DFT results

When an O vacancy near the interface of orthorhombic HfO2(100) on amorphous SiO2 (0.7 Å into the orthorhombic HfO2 from interface 1, at a site bonded to 2 Hf) is calculated with HSE06 (remark: one site in one model; this method missed its lab check), the vertical +1 → 0 transition level above the valence band maximum of orthorhombic HfO$_2$ is 5.99 eV, the relaxation energy after the vertical transition from charge +1 to 0 is 1.09 eV, the vertical 0 → +1 transition level above the valence band maximum of orthorhombic HfO$_2$ is 3.71 eV, the relaxation energy after the vertical transition from charge 0 to +1 is 1.18 eV and the ΔQ between the relaxed geometries of charge states +1 and 0 is 4.4 amu^½ Å.